Compound & Space group & Functional & Remark & Formation energy per atom [eV per atom] \\
\hline
Cr$_{2}$GaC & R3m & BEEF-vdW & doubtful: it includes the strain energy of another functional's geometry & -0.11 \\